Calculated properties

* orthorhombic Hf<sub>3</sub>Ti<sub>3</sub>Cr<sub>2</sub>N<sub>8</sub> in Immm, No. 71: vdW-DF2 (remark: doubtful: it includes the strain energy of another functional's geometry) formation energy referenced to the P4/mmm phases of Ti<sub>3</sub>CrN<sub>4</sub> and Hf<sub>3</sub>CrN<sub>4</sub> 7.108 meV per atom